[PBEsol] alpha-PbO2-type titania, silver incorporated on the titanium sublattice, doped with 25% silver (remark: doubtful: the moment doesn't fit the electron count, so bands are partly filled on this k-mesh): net spin moment of the cell = 0.693 μB, largest spin moment on one atom = 0.219 μB